Computed values

With r²SCAN, we obtain for an O atom (bonded to 1 In and 2 Ga; 3.65 Å from the defect) at an O vacancy holding one H (charge +1; as H on metal; the missing O was bonded to 1 In, 2 Ga and 1 Zn; nearest metals Ga at 1.9 Å, Zn at 2.1 Å, In at 2.3 Å, Ga at 2.5 Å and Ga at 2.9 Å) in amorphous InGaZnO4 (remark: such values missed their lab check; a learned potential made the glass) a ¹⁷O quadrupolar coupling constant C_Q of 4.94 MHz and an asymmetry η_Q of the quadrupole coupling tensor of 0.47.